Calculated properties

When SrAlSi (space group P-6m2) is calculated with r2SCAN, the electrical resistivity at 300 K is 51.0 micro-ohm cm.
We ran r2SCAN on Ga1 Sb2 Sm1 (space group C222_1) and found that its electrical resistivity at 300 K is 41.0 micro-ohm cm.
We ran r2SCAN on Al7 Mg6 (space group R-3m) and found that its electrical resistivity at 300 K is 9.7 micro-ohm cm.
When RhGa3 (space group Cmcm) is calculated with r2SCAN, the electrical resistivity at 300 K is 34.0 micro-ohm cm.
We ran r2SCAN on NiAs-type NiBi (space group P63/mmc) and found that its electrical resistivity at 300 K is 10.0 micro-ohm cm.
We ran PBEsol + spin-orbit coupling on Ca2NiPt2 (space group Immm) and found that its electrical resistivity at 300 K is 15.0 micro-ohm cm.
When Lu4Ir7Ge6 (space group Im-3m) is calculated with r2SCAN, the electrical resistivity at 300 K is 39.0 micro-ohm cm.
When YSi3 (space group I4/mmm) is calculated with r2SCAN, the electrical resistivity at 300 K is 39.0 micro-ohm cm.
We ran PBEsol + spin-orbit coupling on Rh7 Sn6 Y4 (space group Im-3m) and found that its electrical resistivity at 300 K is 40.0 micro-ohm cm.
When Mg2 Pt1 Sr1 (space group Cmcm) is calculated with PBEsol + spin-orbit coupling, the electrical resistivity at 300 K is 22.0 micro-ohm cm.
When CrB-type SrSi (space group Cmcm) is calculated with r2SCAN, the electrical resistivity at 300 K is 42.0 micro-ohm cm.
When Al2 Hf6 N1 (space group Fm-3m) is calculated with r2SCAN, the electrical resistivity at 300 K is 230.0 micro-ohm cm.